Computed values

Crystal  System  Theory  Remark  Result
clean TiN (100) facet  reaction NiCp2 → Ni(C5H5)* + C5H5* (NiCp2 = bis(cyclopentadienyl)nickel), surface cell area 1.16 nm²  r²SCAN+rVV10  not checked against measurements  reaction energy from the separated reactants to the adsorbed products -3.02 eV
methylated amorphous SiO2 (a model of SiOCH), with 2.8 Si-CH3 and 1.4 OH per nm²  reaction C10H23Si* + H2 → C10H24Si + H* at a full inhibitor layer of (dimethylamino)dimethyl(octyl)silane (bound by SiMe2(nOct)(NMe2) + H* → SiC10H23* + C2H7N; 0.7 per nm²), 1.45 nm² cell  rev-vdW-DF2//r²SCAN+rVV10  r2SCAN+rVV10 missed its lab check on layers' densities and losses; one patch of a glass that a learned potential made; the slab may have a lower form  reaction energy from the separated reactants to the adsorbed products 0.82 eV; E(separated products) − E(separated reactants) 1.65 eV; by-product desorption energy 0.83 eV
amorphous HfO2 with 6.7 OH per nm²  reaction [C6H6N]* + GaMe3 → Me* + [C6H6N]GaMe2 (GaMe3 = trimethylgallium) at a full inhibitor layer of aniline (bound by aniline + OH* → C6H6N* + H2O; 4.2 per nm²), less one molecule per cell,, 1.19 nm² cell  rev-vdW-DF2//r²SCAN+rVV10  not checked against measurements; one patch of a glass that a learned potential made  E(separated products) − E(separated reactants) 0.93 eV
β-Si3N4(0001) functionalized with Si-H (6.0 nm⁻²) and NH (6.0 nm⁻²)  reaction Si-H* + MoF6 → Si-F* + MoHF5, surface cell area 1.50 nm²  optB88-vdW//r²SCAN+rVV10  not checked against measurements  reaction energy from the separated reactants to the adsorbed products -0.67 eV; E(separated products) − E(separated reactants) -0.19 eV; by-product desorption energy 0.48 eV
clean Ru(0001)  reaction Ir(MeCp)(chd) → Ir(chd)* + MeCp* (Ir(MeCp)(chd) = (1,3-cyclohexadiene)(methylcyclopentadienyl)iridium), surface cell area 1.01 nm²  optB88-vdW//r²SCAN+rVV10  not checked against measurements  reaction energy to the adsorbed products relative to the separated reactants (annealed surface) -3.69 eV
clean Cu(100)  reaction HfCp(NMe2)3 → Hf(NMe2)3* + C5H5* (HfCp(NMe2)3 = (cyclopentadienyl)tris(dimethylamido)hafnium), surface cell area 1.01 nm²  RPBE//r²SCAN+rVV10  not checked against measurements  reaction energy from the separated reactants to the adsorbed products 1.22 eV
clean W(110)  reaction MoO2Br2 → MoO2Br* + Br*, surface cell area 1.13 nm²  RPBE//r²SCAN+rVV10  not checked against measurements  reaction energy from the separated reactants to the adsorbed products -3.41 eV